First-principles data

| Crystal | Symmetry | System | Method | Remark | Result |
|---|---|---|---|---|---|
| 3C-SiC | F-43m | Cu on Si's site, neutral, 3 unpaired electrons, 1e20 defects/cm³ | HSE06 (partly with r2SCAN force constants) + T-matrix and Boltzmann transport | the same calculation in r2SCAN missed its lab check; leaves out scattering by the defect's spin or reorientation; from a small supercell, whose images affect the defect strongly | mode-averaged phonon-defect scattering rate at ν = 2 THz 0.26 ns⁻¹; mode-averaged phonon-defect scattering rate at ν = 3 THz 2.1 ns⁻¹; mode-averaged phonon-defect scattering rate at ν = 4 THz 19 ns⁻¹; mode-averaged phonon-defect scattering rate at ν = 6 THz 160 ns⁻¹; mode-averaged phonon-defect scattering rate at ν = 8 THz 72 ns⁻¹; mode-averaged phonon-defect scattering rate at ν = 12 THz 110 ns⁻¹ |
| beta-Ga2O3 | - | nickel-on-gallium substitution (Ni_Ga), octahedral Ga site, charge -1, 2 unpaired electrons, no free-carrier scattering, 1e20 defects/cm³ | PBEsol (partly with r2SCAN force constants) + T-matrix and Boltzmann transport | the same calculation in r2SCAN missed its lab check on dopants that give free carriers; the defect's scattering is probably a little low; leaves out scattering by the defect's spin or reorientation; the longest shear waves are probably too slow | mode-averaged phonon-defect scattering rate at ν = 1 THz 0.065 ns⁻¹ |